Computed values

With ωB97X-D3(BJ), we obtain for the product adduct in the gas-phase ligand-exchange reaction of WH₃(O)Cl with AlH₃ to give WH₄(O) and AlH₂Cl (singlet) an Al-Cl bond distance (bond that forms during the reaction) of 2.09 Å and a Mayer bond index of the Al-Cl bond that the reaction creates of 1.19.
With ωB97X-D3(BJ), we obtain for the entrance-channel complex of the gas-phase RuCl₂(CO)₃ + Al(CH₃)₃ → Ru(CH₃)Cl(CO)₃ + Al(CH₃)₂Cl exchange reaction (singlet) an Al-Cl bond distance (bond that forms during the reaction) of 2.45 Å and a Mayer bond index of the Al-Cl bond that the reaction creates of 0.41.